{"formula": "cubic V6AlSb", "sg": "Pm-3, #200", "case": "(111) biaxial strain, ε = -3%", "xc": "PBE", "lattice constant a [Å]": 4.851, "density [g/cm³]": 6.634, "mean distance to the nearest neighbour [Å]": 2.439, "shortest distance from Al to its first shell of neighbours [Å]": 2.692, "longest distance from Al to its first shell of neighbours [Å]": 2.698, "strain normal to the (111) plane [%]": 4.168}
{"formula": "monoclinic Sr2VAs2O9", "sg": "Cc, #9", "xc": "PBE+U", "lattice constant a [Å]": 7.625, "lattice constant b [Å]": 16.55, "lattice constant c [Å]": 7.009, "β of the conventional cell [°]": 120.5}
{"formula": "orthorhombic TaNbP2", "sg": "Imm2, #44", "case": "+1% strain applied along the [100] axis", "xc": "PBE", "lattice constant a [Å]": 3.366, "lattice constant b [Å]": 3.333, "lattice constant c [Å]": 11.41, "density [g/cm³]": 8.711, "mean distance to the nearest neighbour [Å]": 2.540, "shortest distance from Nb to its first shell of neighbours [Å]": 2.543}
{"formula": "trigonal B2NP", "sg": "P3m1, #156", "xc": "PBEsol", "lattice constant a [Å]": 2.876, "lattice constant c [Å]": 4.854, "density [g/cm³]": 3.181, "mean distance to the nearest neighbour [Å]": 1.689}
{"formula": "rhombohedral ZnGeN2", "sg": "R3m, #160", "case": "external pressure of 5 GPa", "xc": "PBEsol", "lattice constant a [Å]": 3.153, "lattice constant c [Å]": 15.61, "density [g/cm³]": 6.155, "mean distance to the nearest neighbour [Å]": 1.858, "longest distance from N to its first shell of neighbours [Å]": 2.049, "change in volume [%]": -2.820}
{"formula": "tetragonal GeSi3", "sg": "P-4m2, #115", "xc": "PBE", "lattice constant a [Å]": 3.913, "lattice constant c [Å]": 5.532, "density [g/cm³]": 3.076, "mean distance to the nearest neighbour [Å]": 2.386}
{"formula": "hexagonal V2Cr2BP2", "sg": "P-62m, #189", "xc": "PBE", "lattice constant a [Å]": 9.481, "lattice constant c [Å]": 3.151}
{"formula": "orthorhombic InBiGaAlSb4", "sg": "Aem2, #39", "case": "(100) biaxial strain, ε = -3%", "xc": "r²SCAN", "lattice constant a [Å]": 9.432, "lattice constant b [Å]": 8.807, "lattice constant c [Å]": 12.86, "density [g/cm³]": 5.643, "mean distance to the nearest neighbour [Å]": 2.728, "shortest distance from Ga to its first shell of neighbours [Å]": 2.653}